Within PBEsol ΔSCF on HSE06 geometries, a Si atom (bonded to 2 O at 1.61 to 1.66 Å, 1 N at 1.74 Å and 1 Si at 2.36 Å; 1.1 Å into the amorphous SiO2 from the interface) in a stack of nitrided SiO2 on Si(001) (remark: atoms' shifts narrowly missed their lab check; one small model of the interface; the frozen core made Si's shifts 12% too large in test molecules; includes this model's interface dipole) is found to have a Si 2p core-level shift with respect to the mean binding energy in the silicon interior of 2.28 eV, an initial-state (IS) term of the Si 2p core-level shift (CLS) with the mean line inside the Si taken as zero of 1.11 eV and a final-state contribution to the Si 2p core-level shift relative to the mean line inside the silicon of 1.17 eV.
Within PBEsol ΔSCF on HSE06 geometries, an added Si atom (bonded to 4 Si at 2.17 to 2.24 Å; 1.1 Å into the 4H-SiC from the interface at the Si face (0001) of 4H-SiC) at Si on C's site (charge 0; 1.1 Å into the 4H-SiC from the interface at the Si face (0001) of 4H-SiC) in a stack of SiO2 on the polar faces of 4H-SiC (remark: atoms' shifts narrowly missed their lab check; one small model of the interface; the frozen core made Si's shifts 12% too large in test molecules) is found to have a Si 2p core-level shift (CLS) referenced to the average binding energy inside the 4H-SiC with the defect absent of -2.51 eV, a ΔE_init(Si 2p) relative to the mean binding energy inside defect-free 4H-SiC of -2.36 eV and a final-state contribution to the Si 2p core-level shift relative to the mean line inside defect-free 4H-SiC of -0.15 eV.
Within PBEsol ΔSCF on r2SCAN geometries, F in an interstitial position adjacent to a substitutional Bi atom (F(i)–Bi(Si)) in diamond cubic Si (Fd-3m) (charge 0, atom: Si with 1 F at 1.73 Å, 3 Si at 2.36 Å and 1 Bi at 2.75 Å, 1.7 Å from the defect) (remark: such values missed their lab check; one k-point can split like atoms by about 0.3 eV; the frozen core may make Si's shifts 10 to 20% too large) is found to have a Si 2p core-level binding energy shift from the defect-free crystal of 0.55 eV.